Simulation summary

## monoclinic (H3O)2ZrF6(11-2) slab (space group C2/c), terminated by F over H, from the bulk band edges
HSE results
EA: 2.1 eV

## tetragonal ordered Hg0.5Zn0.5S(100) slab (space group P-4m2), terminated by ZnS over HgS, from the bulk band edges
HSE results
EA: 4.6 eV

## orthorhombic GeS2(100) slab, terminated by half a plane of Ge over S, from the bulk band edges
r²SCAN+rVV10 results
EA: 4.0 eV

## B-Ta2O5 (space group C2/c), (100) surface, ending in O over Ta, from the bulk band edges
HSE results
EA: 4.2 eV
experiment: Ta2O5 (phase not stated): electron affinity = 3.2 eV